[r2SCAN] a-InGaZnO (In:Ga:Zn = 1:3:6), O atom (bonded to 1 Ga and 2 Zn; 3.12 Å from the defect) at an O vacancy (charge 0; the missing O was bonded to 2 Ga and 2 Zn; nearest metals Ga at 1.4 Å, Ga at 1.6 Å, Zn at 2.1 Å, Zn at 2.5 Å and Zn at 3.3 Å) (remark: such values missed their lab check; a learned potential made the glass): oxygen-17 quadrupolar coupling C_Q = 5.53 MHz, quadrupole asymmetry parameter η = 0.47
[r2SCAN] a-InGaZnO (In:Ga:Zn = 4:2:3), O atom (bonded to 2 In and 1 Ga at 1.84 to 2.18 Å), defect-free, quenched sample 5 (remark: such values missed their lab check; a learned potential made the glass): oxygen-17 quadrupolar coupling C_Q = 5.74 MHz, quadrupole asymmetry parameter η = 0.07
[LAK on r2SCAN geometries] amorphous ternary oxide containing gallium and zinc in a mole ratio of 1 to 2, O atom (bonded to 2 Ga and 1 Zn; 3.35 Å from the defect) at interstitial H (charge -1; as H on metal; nearest metals Zn at 1.6 Å, Zn at 1.8 Å, Zn at 2.8 Å, Zn at 3.2 Å and Ga at 3.3 Å) (remark: such values missed their lab check; a learned potential made the glass; usually not the lowest form at this charge; includes a lasting rearrangement of the glass): oxygen-17 quadrupolar coupling C_Q = 5.10 MHz
[LAK on r2SCAN geometries] amorphous ternary oxide containing indium and zinc in a mole ratio of 1 to 1, O atom (bonded to 3 In and 1 Zn at 1.93 to 2.27 Å), defect-free, quenched sample 3 (remark: such values missed their lab check; a learned potential made the glass): oxygen-17 quadrupolar coupling C_Q = 1.99 MHz
[LAK on r2SCAN geometries] amorphous InGaZnO4 of low density (5.24 g/cm³), O atom (bonded to 2 Ga and 1 Zn; 3.53 Å from the defect) at interstitial H (charge -1; as a hydroxyl; nearest metals Ga at 2.3 Å, Zn at 2.6 Å, Ga at 2.7 Å, Ga at 3.0 Å and In at 3.6 Å) (remark: such values missed their lab check; a learned potential made the glass; metals trap two of the electrons, and in HSE06 such forms are almost never as stable as charge +1): oxygen-17 quadrupolar coupling C_Q = 4.87 MHz
[r2SCAN] a-InGaZnO (In:Ga:Zn = 2:1:1), O atom (bonded to 2 In and 1 Zn; 3.33 Å from the defect) at an O vacancy holding one H (charge +1; as H on metal; the missing O was bonded to 1 In, 1 Ga and 2 Zn; nearest metals In at 1.9 Å, Zn at 2.0 Å, Zn at 2.1 Å, Ga at 2.2 Å and Ga at 3.6 Å) (remark: such values missed their lab check; a learned potential made the glass): oxygen-17 quadrupolar coupling C_Q = 4.62 MHz, quadrupole asymmetry parameter η = 0.17
[LAK on r2SCAN geometries] amorphous ternary oxide containing indium and gallium in a mole ratio of 1 to 5, O atom (bonded to 1 In and 2 Ga; 3.80 Å from the defect) at an O vacancy holding one H (charge -1; as H on metal; the missing O was bonded to 3 Ga; nearest metals Ga at 2.1 Å, Ga at 2.2 Å, Ga at 2.3 Å, Ga at 3.1 Å and Ga at 3.7 Å) (remark: such values missed their lab check; a learned potential made the glass; metals trap two of the electrons, and in HSE06 such forms are almost never as stable as charge +1; includes a lasting rearrangement of the glass): oxygen-17 quadrupolar coupling C_Q = 3.48 MHz
[r2SCAN] amorphous In-Ga-Zn oxide (In:Ga:Zn = 1:2:1), O atom (bonded to 4 Ga; to 3 Ga without the defect; 2.60 Å from the defect) at interstitial H (charge -1; as H on metal; nearest metals Zn at 1.7 Å, Ga at 1.9 Å, Ga at 2.5 Å, Ga at 2.8 Å and Zn at 3.1 Å) (remark: such values missed their lab check; a learned potential made the glass; usually not the lowest form at this charge; includes a lasting rearrangement of the glass): oxygen-17 quadrupolar coupling C_Q = 4.54 MHz, quadrupole asymmetry parameter η = 0.24